orthorhombic Ge2N2O (Imm2), (100) biaxial strain, ε = +1%
functional: r2SCAN+rVV10
hole mass (harmonic mean over directions): 1.347 m_e
energy relative to the unstrained cell: 1.140 meV/atom
mean in-plane stress, positive in tension: 1.758 GPa

hexagonal Bi2Si3O9 (P6_3/m), external pressure of 4 GPa
functional: r2SCAN
hole mass (harmonic mean over directions): 1.518 m_e

monoclinic C2H4N2S2 (P2_1/c)
functional: LDA
remark: doubtful
hole mass (harmonic mean over directions): 2.646 m_e

Sr2AlNbO6 (Fm-3m), +0.75% biaxial strain in the (111) plane
functional: BEEF-vdW
hole mass (harmonic mean over directions): 1.202 m_e

SnTiF6 (Fm-3m)
functional: r2SCAN
hole mass (harmonic mean over directions): 0.661 m_e
median energy of the optical transitions: 6.339 eV

monoclinic PS3F (Pc), (100) biaxial strain, ε = +3.6%
functional: rev-vdW-DF2
hole mass (harmonic mean over directions): 1.178 m_e
energy relative to the unstrained cell: 3.475 meV/atom
mean in-plane stress, positive in tension: 0.623 GPa

rhombohedral ordered AlAs0.4Sb0.6 (R3m)
functional: r2SCAN+D3(BJ)
hole mass (harmonic mean over directions): 0.234 m_e

orthorhombic KNbO3, external pressure of 7.5 GPa
functional: HSE06
remark: doubtful
hole mass (harmonic mean over directions): 1.389 m_e

β-SnSe, -1% [001] uniaxial strain
functional: r2SCAN+rVV10
remark: doubtful: the gap is so narrow that the bands may be inverted
hole mass (harmonic mean over directions): 0.095 m_e
expt.: unstrained SnSe (orthorhombic, Pnma): hole mass = 0.15 m_e (density-of-states)

InGaAl8As4P6 (Pm), +1.5% biaxial strain in the (001) plane
functional: TASK
hole mass (harmonic mean over directions): 0.332 m_e

Ca2CrO3I (P4/nmm), on the lattice of Ca2CrO3Br
functional: rVV10
hole mass (harmonic mean over directions): 2.587 m_e
largest spin moment on one atom: 2.665 μB
magnetocrystalline anisotropy (positive for an easy axis): 0.001 meV/atom
magnetocrystalline anisotropy per volume (positive for an easy axis): 0.008 MJ/m³
orbital moment of the most magnetic element: -0.029 μB

rhombohedral ZnAl4As4S (R3m), -3.6% equibiaxial strain in (0001), other strain components zero
functional: LDA
hole mass (harmonic mean over directions): 0.311 m_e

YOI (R-3m), -1.2% biaxial strain in the (0001) plane
functional: LDA
hole mass (harmonic mean over directions): 0.638 m_e

rhombohedral CB4Cl6O (R3m), [11-20], [0001] shear strain component = +3%
functional: TASK
remark: doubtful
hole mass (harmonic mean over directions): 5.282 m_e

rhombohedral ZnAl4As4Se (R3m)
functional: r2SCAN
hole mass (harmonic mean over directions): 0.335 m_e
shear modulus (Hill average): 41.73 GPa
Young's modulus (Hill average): 105.2 GPa
elastic constant C11: 137.2 GPa
elastic constant C12: 45.51 GPa

orthorhombic ordered Ge0.5Si0.5O2 (Fdd2), ε = +3% along [001], all other strain components zero
functional: vdW-DF-cx
hole mass (harmonic mean over directions): 2.304 m_e
energy relative to the unstrained cell: 4.959 meV/atom
uniaxial stress, positive in tension: 3.519 GPa

RbInAs (C2/m)
functional: TM
hole mass (harmonic mean over directions): 0.857 m_e

Cs2AgBiBr6 double perovskite, (001) biaxial strain, ε = -1.2%
functional: LDA
hole mass (harmonic mean over directions): 0.295 m_e
energy relative to the unstrained cell: 2.330 meV/atom
mean in-plane stress, positive in tension: -0.959 GPa

triclinic RbKH2S2O6 (P1), -3% [001] uniaxial strain
functional: r2SCAN
remark: doubtful
hole mass (harmonic mean over directions): 4.468 m_e

monoclinic SrGe2I6 (C2/m), (001) biaxial strain, ε = +2%
functional: r2SCAN+rVV10
remark: doubtful: two programs disagree under rev-vdW-DF2
hole mass (harmonic mean over directions): 0.886 m_e

Ruddlesden-Popper Ba2SnO4, +2% [110] uniaxial strain
functional: r2SCAN
remark: doubtful
hole mass (harmonic mean over directions): 1.933 m_e

orthorhombic BaSrPb4O6 (Amm2)
functional: TASK
remark: doubtful
hole mass (harmonic mean over directions): 0.784 m_e

monoclinic C10H8N6 (P2_1), external pressure of 1.5 GPa
functional: LDA
remark: doubtful
hole mass (harmonic mean over directions): 5.387 m_e

triclinic C4H12F4O2Se2Sn2 (P-1), external pressure of 1.5 GPa
functional: rVV10
hole mass (harmonic mean over directions): 2.139 m_e

tetragonal HfGeO4 (I4_1/amd)
functional: PBEsol+U
hole mass (harmonic mean over directions): 2.369 m_e

SnGeSi6 (I-4), -1.2% biaxial strain in the (100) plane
functional: PBEsol
remark: doubtful: the gap is so narrow that the bands may be inverted
hole mass (harmonic mean over directions): 0.187 m_e

W2Se3Te (P3m1)
functional: rev-vdW-DF2
hole mass (harmonic mean over directions): 1.048 m_e

tetragonal SrCdCr2O8 (I-4m2)
functional: r2SCAN
remark: doubtful
hole mass (harmonic mean over directions): 5.727 m_e

trigonal ZrW2Se8 (P-3m1)
functional: r2SCAN+D3(BJ)
hole mass (harmonic mean over directions): 0.571 m_e

NaSrHgBi (F-43m), -3% biaxial strain in the (001) plane
functional: GLLB-SC
remark: doubtful
hole mass (harmonic mean over directions): 0.256 m_e

monoclinic Cd2TaN3 (C2/m)
functional: PBEsol
remark: doubtful
hole mass (harmonic mean over directions): 0.575 m_e

orthorhombic Ga2Al2B3N7 (Imm2)
functional: r2SCAN+rVV10
hole mass (harmonic mean over directions): 0.821 m_e